Calculated properties

gaseous SiF(SH) (name: fluoro(sulfanyl)silicon) was studied in binary-encounter-Bethe (BEB) theory on G0W0 levels//ωB97X-D3(BJ) (remark: not checked against measurements), where its total electron-impact ionization cross section at 10 eV equals 0.0422 Å², its total electron-impact ionization cross section at 12 eV equals 0.587 Å², its total electron-impact ionization cross section at 15 eV equals 1.61 Å², its total electron-impact ionization cross section at 20 eV equals 3.51 Å², its total electron-impact ionization cross section at 30 eV equals 6.10 Å² and its total electron-impact ionization cross section at 50 eV equals 8.00 Å².

gaseous SnCl2(NH2) (name: amidodichlorotin) was studied in binary-encounter-Bethe (BEB) theory on G0W0 levels//ωB97X-D3(BJ) (remark: not checked against measurements), where its total electron-impact ionization cross section at 10 eV equals 0.0895 Å², its total electron-impact ionization cross section at 12 eV equals 0.485 Å², its total electron-impact ionization cross section at 15 eV equals 2.52 Å², its total electron-impact ionization cross section at 20 eV equals 5.89 Å², its total electron-impact ionization cross section at 30 eV equals 10.2 Å² and its total electron-impact ionization cross section at 50 eV equals 13.3 Å².

Within binary-encounter-Bethe (BEB) theory on G0W0 levels//ωB97X-D3(BJ), gaseous MoO2Me (name: methyldioxomolybdenum) (remark: not checked against measurements) is found to have a total electron-impact ionization cross section at 10 eV of 0.0752 Å², a total electron-impact ionization cross section at 12 eV of 0.349 Å², a total electron-impact ionization cross section at 15 eV of 1.42 Å², a total electron-impact ionization cross section at 20 eV of 3.92 Å², a total electron-impact ionization cross section at 30 eV of 7.29 Å² and a total electron-impact ionization cross section at 50 eV of 10.2 Å².

gaseous V(SMe)4 (name: tetrakis(methanethiolato)vanadium) was studied in binary-encounter-Bethe (BEB) theory on G0W0 levels//ωB97X-D3(BJ) (remark: not checked against measurements), where its total electron-impact ionization cross section at 10 eV equals 0.771 Å², its total electron-impact ionization cross section at 12 eV equals 3.33 Å², its total electron-impact ionization cross section at 15 eV equals 7.62 Å², its total electron-impact ionization cross section at 20 eV equals 15.4 Å², its total electron-impact ionization cross section at 30 eV equals 25.7 Å² and its total electron-impact ionization cross section at 50 eV equals 32.8 Å².